First-principles data

We ran SOGGA on CuNi₄Al₅ (P3m1) (at 2 GPa) and found that its mean atomic volume is 12.4 Å3/atom.

We ran r2SCAN on Ti₂FeCo₉ (P4/mmm) (remark: doubtful) and found that its bulk modulus is 198 GPa.